HSE06 gives the (11-20) face of Co5Fe3 (space group P3m1, No. 156) (4.9 Å slab) (remark: doubtful: it includes the strain energy of another functional's geometry) a surface energy γ of 1.0 J/m^2.
PET-OMat-S (machine-learned potential) gives Al2Zn3Te6 (space group R3, No. 146) an elastic stiffness coefficient c44 of 16.21 GPa, a VRH Poisson's ratio of 0.242, an isotropic aggregate VP of 3.311 km s⁻¹, a polycrystalline transverse sound velocity of 1.931 km s⁻¹ and a Debye temperature ΘD from the average sound velocity of 202.5 K.
r2SCAN gives the (001) face of AuCsSe3 (space group C2/c, No. 15) (3.5 Å slab) an ionization energy of 5.0 eV.
HSE06 predicts that a slab cut parallel to the (010) plane of chromic oxide (approx. thickness 8 Å, Mn instead of the outermost Cr) has a total magnetic moment per atom of 1.4 μ_B/atom.
r2SCAN predicts that a neutral iridium-on-vanadium antisite (site 2 of 5) in IrMoV14 (space group P4/mmm, No. 123) (calculated in a cell of 32 atoms) has a density of states N(E) averaged over approximately EF ± 0.4 eV of 1.134 states/eV per atom.
HSE06 gives cadmium incorporated on the zinc sublattice in zinc gallium sulfide (space group P-42m, No. 111) (substitution level 1/4) a computed largest gap near EF of 3.043 eV and a computed highest occupied to lowest unoccupied eigenvalue gap of 3.043 eV.
r2SCAN+rVV10 predicts that cobalt incorporated on the platinum sublattice (site 2 of 5) in Zn3Pt12Nb (space group P4/mmm, No. 123) (substitution level 1/24) has a density of states N(E) averaged over approximately EF ± 0.4 eV of 0.614 states/eV per atom, a spin polarization around the Fermi energy of -1.34 %, a M_tot per cell of 3.123 Bohr magnetons and a largest single-site spin moment (m_max) of 2.261 Bohr magnetons.
r2SCAN0 gives stannite-type ZnCu2SiTe4 a computed largest gap near EF of 1.947 eV and a computed highest occupied to lowest unoccupied eigenvalue gap of 1.947 eV. When it is measured, the band gap is 1.47 eV (stannite, 300 K, direct).
PBEsol predicts that V substituting for Ti (next to 8 Rh and 4 Ti) in Ti3IrRh2 (space group P4/mmm) (1 in 12) has a substitution energy of 1.0 eV.
HSE06 predicts that the (100) face of TaNa2CsS4 (space group I-42m, No. 121) (3.6 Å slab) has an average distance from each atom to its closest neighbor of 2.547 Å, a slab thickness d between the centres of the outermost atoms of 2.534 Å and a shortest interatomic distance of 2.285 Å.
TASK gives zirconium incorporated on the tantalum sublattice (site 2 of 2) in anosovite-type tritantalum pentanitride (substitution level 1/18) a computed largest gap near EF of 2.050 eV and a computed highest occupied to lowest unoccupied eigenvalue gap of 0.000 eV.
AM05 predicts that a neutral Bi vacancy (site 2 of 3) in Ba5Bi3O (space group Fmmm) (36-atom cell) (remark: doubtful: a missing or small moment may come from starting with too little spin, or none) has a computed highest occupied to lowest unoccupied eigenvalue gap of 0.000 eV.